DFT results

At the r2SCAN level, L12 Fe3Ni shows a net magnetic moment μ of 2.28 Bohr magnetons per atom. At the PBEsol level, RbFeF3 (Pm-3m) (remark: not the ground state) shows a net magnetic moment μ of 0.00 Bohr magnetons per atom. In the lab, RbFeF3 (phase not stated) shows a saturation moment per atom of 0.103 μB (1.46 K, weak spontaneous moment). At the PBE level, NiZn2O3 (Cm, monoclinic) (remark: not the ground state) shows a net magnetic moment μ of 0.00 Bohr magnetons per atom. According to PBE+U, TiBiFe2O6 (R3, rhombohedral) (-2.4% [0001] uniaxial strain, lateral dimensions fixed) has a net magnetic moment μ of 0.10 Bohr magnetons per atom.